Within PBEsol on HSE06 geometries, an N vacancy (charge -1; 3.3 Å into the GaN from the interface at the N face (000-1) of GaN; nearest its centre are Ga at 1.7 Å, Ga at 1.8 Å and Ga at 1.9 Å) in a stack of Si₃N₄/GaN system (polar GaN orientations) (remark: atoms' shifts narrowly missed their lab check; one small model of the interface) is found to have an initial-state N 1s binding-energy shift caused by the defect (one atom 3.4 Å from the defect's centre) of -0.49 eV and an initial-state Ga 2p binding-energy shift caused by the defect (one atom 3.6 Å from the defect's centre) of -0.28 eV.